DFT results

Q: What does DD-r2SCAN give for Ag_i in m-hafnium dioxide (most stable geometry for each charge state) (remark: not checked against measurements)?
A: The relaxation volume at charge +2, Fermi level at the top of the valence band is 11.2 Å3 and the defect relaxation volume in charge state +2 at E_F = E_CBM is 13.7 Å3.

Task: estimate the DD-r2SCAN result for Ca_Si in 4H-silicon carbide (most stable geometry for each charge state) (remark: not checked against measurements).
Answer: relaxation volume at charge -1, Fermi level at the top of the valence band 14.1 Å3, defect relaxation volume in charge state -1 at E_F = E_CBM 13.6 Å3, ∂E^f/∂ε_biax, (001) plane, tensile ε > 0, q = -1, E_F = VBM -387 meV/%, lowest slope of formation energy vs. tensile strain among defect orientations, uniaxial stress along [100], charge -1, Fermi level at the valence band maximum -157 meV/% and max. dE_f/dε over orientations (uniaxial stress ∥ [100], tensile ε > 0, q = -1, E_F = E_VBM) -153 meV/%

Q: What does r²SCAN give for Sb on Si's site next to interstitial H in diamond cubic Si (space group Fd-3m) (in its lowest form at each charge)?
A: The Ω_rel at q = 0 is 13.6 Å3, the slope of the defect formation energy versus biaxial strain in the (001) plane (tensile positive) for charge state 0 is -104 meV/%, the rate of change of the formation energy with uniaxial-stress tensile strain along [110], q = 0, lowest value over orientations is -54 meV/% and the maximum ∂E_form/∂ε over orientations, uniaxial tension along [110] with lateral relaxation, charge state 0 is -44 meV/%.